According to r²SCAN, LaRh₄Sn₆ (I4̄2m) has an absorptive part of the interband relative permittivity at 0.5 eV of 31, an absorptive part of the interband relative permittivity at 0.75 eV of 18, an absorptive part of the interband relative permittivity at 1 eV of 14, an absorptive part of the interband relative permittivity at 1.25 eV of 11, an absorptive part of the interband relative permittivity at 1.5 eV of 15 and an absorptive part of the interband relative permittivity at 2 eV of 22.
At the r²SCAN level, HfPd2Pt5 (Fmmm) shows an absorptive part of the interband relative permittivity at 0.5 eV of 98, an absorptive part of the interband relative permittivity at 0.75 eV of 70, an absorptive part of the interband relative permittivity at 1 eV of 58, an absorptive part of the interband relative permittivity at 1.25 eV of 50, an absorptive part of the interband relative permittivity at 1.5 eV of 44 and an absorptive part of the interband relative permittivity at 2 eV of 27.
At the r²SCAN level, Y₂ZrRh₂ (Immm) shows an absorptive part of the interband relative permittivity at 0.5 eV of 64, an absorptive part of the interband relative permittivity at 0.75 eV of 65, an absorptive part of the interband relative permittivity at 1 eV of 43, an absorptive part of the interband relative permittivity at 1.25 eV of 30, an absorptive part of the interband relative permittivity at 1.5 eV of 25 and an absorptive part of the interband relative permittivity at 2 eV of 21.
At the r²SCAN level, Sr₄NiRh₂C₅ (C2/m) shows an absorptive part of the interband relative permittivity at 3 eV of 7.6 and an absorptive part of the interband relative permittivity at 5 eV of 3.7.
At the r²SCAN level, Sr₂Rh₂Zn (Immm) shows an absorptive part of the interband relative permittivity at 3 eV of 9.8 and an absorptive part of the interband relative permittivity at 5 eV of 3.6.
At the r²SCAN level, CaOs₂P₂ (I4/mmm) shows an absorptive part of the interband relative permittivity at 0.5 eV of 15, an absorptive part of the interband relative permittivity at 0.75 eV of 16, an absorptive part of the interband relative permittivity at 1 eV of 16, an absorptive part of the interband relative permittivity at 1.25 eV of 16, an absorptive part of the interband relative permittivity at 1.5 eV of 14 and an absorptive part of the interband relative permittivity at 2 eV of 8.1.
At the r²SCAN level, La2AuZn4Al3 (P-4m2) shows an absorptive part of the interband relative permittivity at 0.5 eV of 67, an absorptive part of the interband relative permittivity at 0.75 eV of 36, an absorptive part of the interband relative permittivity at 1 eV of 25, an absorptive part of the interband relative permittivity at 1.25 eV of 24, an absorptive part of the interband relative permittivity at 1.5 eV of 23 and an absorptive part of the interband relative permittivity at 2 eV of 21.
According to r2SCAN+rVV10, Ca₄YSe₅ (I4/mmm) has an absorptive part of the interband relative permittivity at 3 eV of 0.14 and an absorptive part of the interband relative permittivity at 5 eV of 6.7.
According to r²SCAN, PbTa3S6 (P63/mcm) has an absorptive part of the interband relative permittivity at 3 eV of 6.9 and an absorptive part of the interband relative permittivity at 5 eV of 10.
According to r²SCAN, ZrTcSb (I4/mmm) has an absorptive part of the interband relative permittivity at 3 eV of 18 and an absorptive part of the interband relative permittivity at 5 eV of 12.
According to r²SCAN, CuAsSe (Pnma) has an absorptive part of the interband relative permittivity at 3 eV of 12 and an absorptive part of the interband relative permittivity at 5 eV of 5.4.
According to r²SCAN, MgPd₅Ag₄ (P4/mmm) has an absorptive part of the interband relative permittivity at 3 eV of 8.9 and an absorptive part of the interband relative permittivity at 5 eV of 4.4.
According to r²SCAN, Ti₄NbAl₃ (P4/mmm) has an absorptive part of the interband relative permittivity at 3 eV of 18 and an absorptive part of the interband relative permittivity at 5 eV of 8.3.
According to r²SCAN, Ca₂Ni₃CuGe₄ (P4̄m2) has an absorptive part of the interband relative permittivity at 0.5 eV of 86, an absorptive part of the interband relative permittivity at 0.75 eV of 45, an absorptive part of the interband relative permittivity at 1 eV of 30, an absorptive part of the interband relative permittivity at 1.25 eV of 21, an absorptive part of the interband relative permittivity at 1.5 eV of 17 and an absorptive part of the interband relative permittivity at 2 eV of 10.
At the r²SCAN level, BaCaCuGeSi₂ (Fmmm) shows an absorptive part of the interband relative permittivity at 3 eV of 13 and an absorptive part of the interband relative permittivity at 5 eV of 6.7.
According to r²SCAN, YRhSi (Pnma) has an absorptive part of the interband relative permittivity at 0.5 eV of 33, an absorptive part of the interband relative permittivity at 0.75 eV of 33, an absorptive part of the interband relative permittivity at 1 eV of 32, an absorptive part of the interband relative permittivity at 1.25 eV of 22, an absorptive part of the interband relative permittivity at 1.5 eV of 18 and an absorptive part of the interband relative permittivity at 2 eV of 14.
According to r²SCAN, ZrNiCu (I4mm) has an absorptive part of the interband relative permittivity at 0.5 eV of 1.1, an absorptive part of the interband relative permittivity at 0.75 eV of 16, an absorptive part of the interband relative permittivity at 1 eV of 21, an absorptive part of the interband relative permittivity at 1.25 eV of 12, an absorptive part of the interband relative permittivity at 1.5 eV of 9.6 and an absorptive part of the interband relative permittivity at 2 eV of 24.
According to r²SCAN, Ba₂Zn₃Sb₂O₂ (I4/mmm) has an absorptive part of the interband relative permittivity at 3 eV of 16 and an absorptive part of the interband relative permittivity at 5 eV of 9.5.
At the r²SCAN level, Hf5N4 (I4/m) shows an absorptive part of the interband relative permittivity at 3 eV of 8.8 and an absorptive part of the interband relative permittivity at 5 eV of 4.8.
According to r²SCAN, Y₃Mg₂Pd₄ (C2/m) has an absorptive part of the interband relative permittivity at 0.5 eV of 93, an absorptive part of the interband relative permittivity at 0.75 eV of 53, an absorptive part of the interband relative permittivity at 1 eV of 35, an absorptive part of the interband relative permittivity at 1.25 eV of 25, an absorptive part of the interband relative permittivity at 1.5 eV of 17 and an absorptive part of the interband relative permittivity at 2 eV of 11.
At the r²SCAN level, HfNbRh₆ (P4/mmm) shows an absorptive part of the interband relative permittivity at 3 eV of 30 and an absorptive part of the interband relative permittivity at 5 eV of 10.
According to r²SCAN, Sr₃LaPd₈ (R3m) has an absorptive part of the interband relative permittivity at 3 eV of 14 and an absorptive part of the interband relative permittivity at 5 eV of 6.6.
According to r²SCAN, CaMgAl (Amm2) has an absorptive part of the interband relative permittivity at 3 eV of 8.4 and an absorptive part of the interband relative permittivity at 5 eV of 3.5.
According to r2SCAN+U, Mg₆CrVO₈ (P4/mmm) has an absorptive part of the interband relative permittivity at 0.5 eV of 2.4, an absorptive part of the interband relative permittivity at 0.75 eV of 2.7, an absorptive part of the interband relative permittivity at 1 eV of 0.95, an absorptive part of the interband relative permittivity at 1.25 eV of 0.28, an absorptive part of the interband relative permittivity at 1.5 eV of 0.06 and an absorptive part of the interband relative permittivity at 2 eV of 0.13.
According to r²SCAN, Zr₂PtAu (P2₁/m) has an absorptive part of the interband relative permittivity at 3 eV of 10 and an absorptive part of the interband relative permittivity at 5 eV of 9.2.
At the r²SCAN level, Co₃PtAl₄ (P4/mmm) shows an absorptive part of the interband relative permittivity at 3 eV of 11 and an absorptive part of the interband relative permittivity at 5 eV of 8.2.
According to r²SCAN, Zr₁₂IrIn₃ (P4/mmm) has an absorptive part of the interband relative permittivity at 3 eV of 13 and an absorptive part of the interband relative permittivity at 5 eV of 8.4.
At the r²SCAN level, Cr2MnZn (P4mm) shows an absorptive part of the interband relative permittivity at 3 eV of 22 and an absorptive part of the interband relative permittivity at 5 eV of 9.1.
According to r²SCAN, SrAs₂P (C2/m) has an absorptive part of the interband relative permittivity at 0.5 eV of 1.1, an absorptive part of the interband relative permittivity at 0.75 eV of 1.0, an absorptive part of the interband relative permittivity at 1 eV of 1.8, an absorptive part of the interband relative permittivity at 1.25 eV of 3.9, an absorptive part of the interband relative permittivity at 1.5 eV of 4.5 and an absorptive part of the interband relative permittivity at 2 eV of 6.7.
According to r²SCAN, Ti₂CuGa₃ (Fmmm) has an absorptive part of the interband relative permittivity at 3 eV of 14 and an absorptive part of the interband relative permittivity at 5 eV of 19.
According to r²SCAN, CeRu₂P₂ (I4/mmm) has an absorptive part of the interband relative permittivity at 3 eV of 13 and an absorptive part of the interband relative permittivity at 5 eV of 11.
According to r²SCAN, YRhPtIn (F4̄3m) has an absorptive part of the interband relative permittivity at 0.5 eV of 23, an absorptive part of the interband relative permittivity at 0.75 eV of 17, an absorptive part of the interband relative permittivity at 1 eV of 30, an absorptive part of the interband relative permittivity at 1.25 eV of 18, an absorptive part of the interband relative permittivity at 1.5 eV of 12 and an absorptive part of the interband relative permittivity at 2 eV of 9.8.